Calculated properties

* reaction Si3H8* → SiH3SiH2* + SiH3* on Si-terminated IrSi(011) (axes b < a < c) precovered with 5.1 F per nm², A = 1.57 nm²: r2SCAN+rVV10//rev-vdW-DF2 (remark: not checked against measurements; an adsorbed state may be short-lived; it may split as it lands; a bond is so stretched that an adsorbate may be little more than its pieces) energy change of the surface reaction, each species adsorbed on its own -3.33 eV
* surface dissociation step Hf(NH)F2* + * → HfNF2* + H* on Hf/N-terminated HfN(100): rev-vdW-DF2 (remark: this method puts whole depositions too far uphill) energy change of the surface reaction, each species adsorbed on its own 0.15 eV
* H-Ge(110) surface with each top Ge atom singly terminated, etch step (*Ge)(*GeH)GeCl2 → the surface without it + GeCl2(g) (GeCl2 leaving; once the site has reacted with 1 HCl), in-plane cell area of 1.36 nm²: HSE06-D3(BJ)//r2SCAN+rVV10 (remark: not checked against measurements) ΔE$_{rxn}$ to the adsorbed (pre-desorption) products 0.46 eV
* Cl-loss step SiCl$_2$N(CH$_3$)$_2$* → SiClN(CH$_3$)$_2$* + Cl* on the ScSi(010) slab (Sc/Si-terminated, bulk cell edges c < a < b): r2SCAN+rVV10//rev-vdW-DF2 (remark: not checked against measurements) energy change of the surface reaction, each species adsorbed on its own -0.61 eV
* Ta(110) with its terrace covered by 4.9 Cl per nm², etch step *TaCl2 + *Cl → TaCl3(g) (the Ta is an adatom, and takes Cl from the terrace), cell area 1.23 nm²: rev-vdW-DF2//r2SCAN+rVV10 (remark: not checked against measurements; the product is barely a minimum) ΔE$_{rxn}$ (to adsorbed products) 0.42 eV, E$_{des}$(product) 4.43 eV
* the reaction CHOH* → CH* + OH* on Al/Cu-terminated θ-CuAl2(101): RPBE//rev-vdW-DF2 (remark: not checked against measurements) energy change of the surface reaction, each species adsorbed on its own -1.30 eV
* La$_2$Hf$_2$O$_7$ in the amorphous state, reaction Hf-O + HF → Hf-F + H-O of one molecule with one Hf-O bond, for one 2.27 Å Hf–O bond chosen for a low-energy transition state, attacked Hf bonded to 6 O, leaving O bonded to 2 Hf and 2 La at 90°, 97° and 171° to that bond: PBE0-D3(BJ) on r2SCAN+rVV10 geometries (remark: the same calculation in r2SCAN+rVV10 missed its lab check on reaction energies; a learned potential made the glass; other bonds change too; the search is unsure in glasses with a metal; the molecule falls apart with no barrier; the attacked bond doesn't fully break) net reaction energy E$_{rxn}$ (reference: molecule in vacuum and empty glass matrix, negative values favorable) -1.53 eV
* α-cristobalite SiO$_2$(101) with a single-silanol surface concentration of 4.9 × 10¹⁴ cm⁻², reaction O-Zr(NEtMe)3* + NH2 → O-Zr(NEtMe)2(NMeCHMe)* + NH3 (hydrogen abstraction by a radical; following O-H* + Zr(NEtMe)4 → O-Zr(NEtMe)3* + HNEtMe; the grafted Zr is bonded to one O and one OH of the surface), simulation cell of area 1.63 nm²: r2SCAN+rVV10 (remark: not checked against measurements) energy of the separated products relative to the separated reactants -0.78 eV, final-state energy with the by-product desorbed, referenced to the isolated reactants (best site found) -0.95 eV, E(adsorbed products before desorption) − E(separated reactants) -1.00 eV, ΔE$_{des}$ (gaseous product) 0.22 eV
* β-Si3N4(0001) with 6.0 NH2 and 6.0 NH per nm², reaction N-SiH2(NEt2)* + NH2 → N-SiH(NH2)(NEt2)* + H (ligand's substitution by a radical; following N-H* + SiH2(NEt2)2 → N-SiH2(NEt2)* + HNEt2; the grafted Si is bonded to one NH of the surface), 1.50 nm² cell: rev-vdW-DF2//r2SCAN+rVV10 (remark: not checked against measurements) overall reaction energy, from separated reactants to separated products -0.69 eV, energy of reaction from isolated reactants to adsorbed products, before any product desorbs -0.90 eV, energy required to desorb the gaseous product 0.21 eV
* α-Al$_2$O$_3$(0001) slab with a fluorinated surface holding 15.3 F per nm², ligand transfer F* + AlCl2(CH3) → Cl* + AlFCl(CH3), which hands Cl to a top Al atom (originally bonded to 3 O and 3 F), cell area 1.37 nm²: rev-vdW-DF2//r2SCAN+rVV10 (remark: not checked against measurements; a surface atom is also pulled from its site; the product has a lower form) net reaction energy including product desorption, relative to the separated reactants 2.24 eV, E$_{des}$(product) 1.55 eV
* the reaction SiH2I2* → SiHI2* + H* on Si-terminated C54-TiSi2(111) precovered with 4.4 CH3CH(CH3)O per nm², 1.36 nm² cell: optB88-vdW//rev-vdW-DF2 (remark: not checked against measurements; the surface itself rearranges; the layer rearranges into a lower form than its reference; an adsorbed state may be short-lived; the layer rearranges into a higher form than its reference, and a lower one may exist; the layer has a lower arrangement that the search missed; the search may have missed a lower arrangement of the layer) energy change of the surface reaction, each species adsorbed on its own 0.68 eV
* cyclo[CCHCHCHCHCH]_ads → cyclo[CCCHCHCHCH]_ads + H_ads at the platinum (111) surface: r2SCAN+rVV10//rev-vdW-DF2 (remark: not checked against measurements) energy change of the surface reaction, each species adsorbed on its own 0.18 eV
* Si(111), with one H on each top Si atom, etch step (*Si)Ge(OH)3 + H(g) → *Si• + GeH(OH)3(g) (H• breaking the last Ge-Si back bond, from the Ge side), 1.15 nm² cell: HSE06-D3(BJ)//r2SCAN+rVV10 with a ωB97M-V cluster correction (remark: not checked against measurements) energy of the separated products relative to the separated reactants -0.59 eV, ΔE$_{rxn}$ from isolated reactants to adsorbed products (before desorption) -0.94 eV, E$_{des}$ of the gaseous product 0.35 eV
* SiHCl$_3$* → SiHCl$_2$* + Cl* step on a NiSi(111) slab with Ni/Si termination and 1.9 Me-amd per nm² already adsorbed, 1.54 nm² cell, Me-amd: N,N'-dimethylacetamidinate: RPBE//rev-vdW-DF2 (remark: not checked against measurements; the layer rearranges into a higher form than its reference, and a lower one may exist; the search may have missed a lower arrangement of the layer) energy change of the surface reaction, each species adsorbed on its own -2.01 eV
* Ni(tmeda)Cl$_2$* + Al(CH$_3$)$_2$* → Ni(tmeda)Cl* + Al(CH$_3$)$_2$Cl* over Al-terminated NiAl(100), tmeda: tetramethylethylenediamine: optB88-vdW//rev-vdW-DF2 (remark: this method puts whole depositions too far uphill) energy change of the surface reaction, each species adsorbed on its own -0.16 eV
* reaction Al(CH3CH(CH2)CH3)2(iPr-amd)* → Al(CH3CH(CH2)CH3)2* + iPr-amd* on Al-terminated Ni2Al3(10-11), iPr-amd: N,N'-diisopropylacetamidinate: r2SCAN+rVV10//rev-vdW-DF2 (remark: this method puts whole depositions too far uphill) energy change of the surface reaction, each species adsorbed on its own -0.79 eV
* GaF3(01-12) at its fivefold site, ligand transfer F* + TiCl4 → Cl* + TiFCl3, which hands Cl to a top Ga atom (originally bonded to 5 F), 2.01 nm² cell: r2SCAN+rVV10 (remark: not checked against measurements; the ligand ends on another atom) reaction energy from the most strongly bound state found to the separated products 1.72 eV
* hydroxylated monoclinic HfO2(001), with 7.6 bridging OH per nm², reaction O-H* + O-SiH3* → (O)2SiH2* + H2 (later ligand exchange; following O-H* + SiH3(NiPr2) → O-SiH3* + HNiPr2; the grafted Si is bonded to one O of the surface), 1.06 nm² cell: rev-vdW-DF2//r2SCAN+rVV10 (remark: not checked against measurements; may be largely strain) reaction energy ΔE with the products at infinite separation 0.09 eV, ΔE$_{rxn}$ to the adsorbed products, prior to product desorption 0.12 eV, ΔE$_{des}$ (gaseous product) -0.03 eV
* elementary step Si$_3$H$_8$(ads) → SiH$_3$SiHSiH$_3$(ads) + H(ads) on CH$_2$CHCH$_2$-precovered (2.9 nm⁻²) δ-Ni$_2$Si(100) with Ni termination, indexed in the b < a < c setting, A = 1.05 nm²: r2SCAN+rVV10//rev-vdW-DF2 (remark: not checked against measurements; the layer rearranges into a higher form than its reference, and a lower one may exist; an adsorbate has partly split; it may split as it lands; an adsorbed state may be short-lived) energy change of the surface reaction, each species adsorbed on its own -0.15 eV
* the reaction CHCHCCH* + O* → CHCCHC* + OH* on Rh(100): optB88-vdW//rev-vdW-DF2 (remark: not checked against measurements) energy change of the surface reaction, each species adsorbed on its own 0.14 eV
* Ga$_2$O$_3$ in the amorphous state, reaction Ga-O + HF → Ga-F + H-O of one molecule with one Ga-O bond, on average for 3 bonds taken as representative: r2SCAN on r2SCAN+rVV10 geometries (remark: the same calculation in r2SCAN+rVV10 missed its lab check on reaction energies; a learned potential made the glass; the search is unsure in glasses with a metal; many such bonds gave no path; at some sites the attacked bond doesn't fully break; at some sites it includes a lasting rearrangement of the glass) net reaction energy E$_{rxn}$ (reference: molecule in vacuum and empty glass matrix, negative values favorable) -0.25 eV
* N$_2$H$_4$* dissociation into NH$_2$NH* + H* on the Ir(111) surface at an acac coverage of 3.1 nm⁻², 1.61 nm² cell, acac: acetylacetonate: RPBE//rev-vdW-DF2 (remark: not checked against measurements; the layer rearranges into a higher form than its reference, and a lower one may exist; the layer rearranges into a lower form than its reference; the layer has a lower arrangement that the search missed; the search may have missed a lower arrangement of the layer) energy change of the surface reaction, each species adsorbed on its own 0.07 eV
* reaction Hf(N(CH3)2)3* → Hf(N(CH3)2)2* + N(CH3)2* on Si-terminated HfSi(210) (axes b < c < a): RPBE//rev-vdW-DF2 (remark: this method puts whole depositions too far uphill) energy change of the surface reaction, each species adsorbed on its own 0.78 eV
* surface reaction AlH(CH$_3$)$_2$F_ads → AlH(CH$_3$)F_ads + CH$_3$_ads at the Al/Ru-terminated (110) surface of RuAl: RPBE//rev-vdW-DF2 (remark: this method puts whole depositions too far uphill) energy change of the surface reaction, each species adsorbed on its own -0.83 eV